First-principles data

KNaS (P4/nmm) by PBEsol -> wavenumber of the lowest-lying optical phonon at the Brillouin zone centre (negative if imaginary) -78.52 1/cm, one-third of the trace of the high-frequency dielectric tensor 3.784, orientationally averaged refractive index in the long-wavelength limit 1.945
CeK2CsCl6 (R3) by r2SCAN -> wavenumber of the lowest-lying optical phonon at the Brillouin zone centre (negative if imaginary) 40.78 1/cm
Mg3Hg2ZnSe6 (P3m1) by PET-MAD-S 1.6 (machine-learned potential) -> wavenumber of the lowest-lying optical phonon at the Brillouin zone centre (negative if imaginary) 20.12 1/cm, mean κ_lat (T = 300 K) 1.555 W/(m·K), κL perpendicular to c at 300 K 2.044 W/(m·K), lattice thermal conductivity parallel to c (300 K) 0.577 W/(m·K), average lattice thermal conductivity of the isotopically pure crystal at 300 K 1.597 W/(m·K)
hexagonal palladium monotelluride, biaxial ε∥ = -0.5%, (0001) plane by PBEsol -> wavenumber of the lowest-lying optical phonon at the Brillouin zone centre (negative if imaginary) 80.46 1/cm
Sn2ZrSe6 (P-3m1), with the lattice vectors of ZrPt2Se6 by HSE06+D3(BJ) -> wavenumber of the lowest-lying optical phonon at the Brillouin zone centre (negative if imaginary) 47.82 1/cm
TeSbBr (P3m1) by PET-OMat-S+D3(BJ) (machine-learned potential) -> wavenumber of the lowest-lying optical phonon at the Brillouin zone centre (negative if imaginary) 79.45 1/cm, mean κ_lat (T = 300 K) 2.094 W/(m·K), κL perpendicular to c at 300 K 2.727 W/(m·K), lattice thermal conductivity parallel to c (300 K) 0.827 W/(m·K), average lattice thermal conductivity of the isotopically pure crystal at 300 K 2.108 W/(m·K)
Cd2Ge2AsP3 (C2), -1% uniaxial strain along [100] by PBEsol -> wavenumber of the lowest-lying optical phonon at the Brillouin zone centre (negative if imaginary) 53.04 1/cm
Pd4Ti (I4/m) by PET-MAD-S 1.6 (machine-learned potential) -> wavenumber of the lowest-lying optical phonon at the Brillouin zone centre (negative if imaginary) 115.9 1/cm
In2ScY2 (Immm) by SevenNet-l3i5 (machine-learned potential) (remark: doubtful: it relaxed to a cell whose proportions differ from the given one's by over 8%) -> wavenumber of the lowest-lying optical phonon at the Brillouin zone centre (negative if imaginary) 45.44 1/cm
Ga3In4P3As4 (R3m), under uniaxial strain of +3% in the [0001] direction by PBEsol -> wavenumber of the lowest-lying optical phonon at the Brillouin zone centre (negative if imaginary) 29.25 1/cm
CuPdSr2P2 (P-6m2) by MACE-MPA-0 (machine-learned potential) -> wavenumber of the lowest-lying optical phonon at the Brillouin zone centre (negative if imaginary) 75.03 1/cm
ordered In0.4Ga0.6As0.8Sb0.2 (R3m) by PBEsol -> wavenumber of the lowest-lying optical phonon at the Brillouin zone centre (negative if imaginary) 27.60 1/cm
AlB2-type yttrium disilicide, under uniaxial strain of +2.4% in the [1-100] direction by HSE06 -> wavenumber of the lowest-lying optical phonon at the Brillouin zone centre (negative if imaginary) 104.9 1/cm
ThOHBr (R-3m) by HSE06+D3(BJ) -> wavenumber of the lowest-lying optical phonon at the Brillouin zone centre (negative if imaginary) 60.83 1/cm
BaTa2O6 (barium metatantalate) (P-31m) by LDA -> wavenumber of the lowest-lying optical phonon at the Brillouin zone centre (negative if imaginary) 25.75 1/cm
InRuSr2O6 (Fm-3m) by PBEsol (remark: not the ground state) -> wavenumber of the lowest-lying optical phonon at the Brillouin zone centre (negative if imaginary) -179.7 1/cm
Zr2BiKO6 (P4mm), with the lattice vectors of KBiTi2O6 by HSE06 (remark: doubtful: it relaxed to a cell whose proportions differ from the given one's by over 8%) -> wavenumber of the lowest-lying optical phonon at the Brillouin zone centre (negative if imaginary) -57.39 1/cm
WV4C5 (P-6m2) by PBEsol -> wavenumber of the lowest-lying optical phonon at the Brillouin zone centre (negative if imaginary) 80.79 1/cm
PbSnRh10 (C2/m) by r2SCAN -> wavenumber of the lowest-lying optical phonon at the Brillouin zone centre (negative if imaginary) 73.53 1/cm
TiW (Fd-3m), on the lattice of VW by HSE06 -> wavenumber of the lowest-lying optical phonon at the Brillouin zone centre (negative if imaginary) 175.3 1/cm
BiAg3Se4 (C2/m) by MACE-MPA-0 (machine-learned potential) -> wavenumber of the lowest-lying optical phonon at the Brillouin zone centre (negative if imaginary) 36.75 1/cm
Bi4Ga4CdTe (R3m), +3% (11-20) biaxial strain, out-of-plane dimension fixed by PBEsol -> wavenumber of the lowest-lying optical phonon at the Brillouin zone centre (negative if imaginary) 21.81 1/cm
Mg2Cd5STe6 (R3m), +1.2% biaxial strain in the (0001) plane by PET-MAD-S 1.6 (machine-learned potential) -> wavenumber of the lowest-lying optical phonon at the Brillouin zone centre (negative if imaginary) 16.63 1/cm
Ga2InP3 (I-4m2), biaxial ε∥ = -2.4%, (001) plane by GFN1-xTB (tight binding) -> wavenumber of the lowest-lying optical phonon at the Brillouin zone centre (negative if imaginary) 63.69 1/cm
Pb3Sn2Se2Te3 (R3m) by r2SCAN -> wavenumber of the lowest-lying optical phonon at the Brillouin zone centre (negative if imaginary) -31.10 1/cm
Pt9Mn2Hf (P-3m1) by PET-OMat-S (machine-learned potential) -> wavenumber of the lowest-lying optical phonon at the Brillouin zone centre (negative if imaginary) 70.18 1/cm
Al2ScN3 (P-6m2), under uniaxial strain of +1.5% in the [1-100] direction by r2SCAN -> wavenumber of the lowest-lying optical phonon at the Brillouin zone centre (negative if imaginary) 155.2 1/cm
Al2SrAs2 (P6_3/mmc) by PBEsol -> wavenumber of the lowest-lying optical phonon at the Brillouin zone centre (negative if imaginary) 43.66 1/cm
PdPtMg2 (P4/mmm) by PBEsol -> wavenumber of the lowest-lying optical phonon at the Brillouin zone centre (negative if imaginary) 96.11 1/cm, phonon-limited basal-plane resistivity at 300 K 3.303 μΩ cm, phonon-induced electrical resistivity in the c direction at 300 K 2.311 μΩ cm, electron-phonon interaction constant lambda 0.120, electronic mean free path ℓ at 300 K 45.16 nm
Ba2SrCd2 (P-3m1) by MACE-MPA-0 (machine-learned potential) -> wavenumber of the lowest-lying optical phonon at the Brillouin zone centre (negative if imaginary) 51.06 1/cm
AlNbZr (P6_3/mmc) by HSE06 -> wavenumber of the lowest-lying optical phonon at the Brillouin zone centre (negative if imaginary) 110.2 1/cm
GaMnTi (I4mm) by r2SCAN -> wavenumber of the lowest-lying optical phonon at the Brillouin zone centre (negative if imaginary) 199.8 1/cm